Computed values

wolfram (Im-3m), ordered alloy with Ta substituting for 1 of 16 W atoms, neutral W₁₅Ta supercell, space group Pm-3m, uniaxial tension along [100], transverse stresses relaxed by GGA-PBEsol (remark: not checked against measurements; earlier instabilities weren't tested) => ideal tensile strength (first peak of the true stress) 30.2 GPa, engineering tensile strain at the peak stress 15 %
Σ35 (513)[11-2] symmetric tilt grain boundary in fcc Cu, tensile test perpendicular to the GB plane at 0 K with fixed in-plane lattice parameters, 40-site bicrystal 4.4 Å wide at its narrowest, GBs 12 Å apart, E_cut = 450 eV by r²SCAN (remark: not checked against measurements; a rearranged structure's, as its atoms slid first; usually a few % past an instability) => ideal tensile strength (the highest normal stress) 18.7 GPa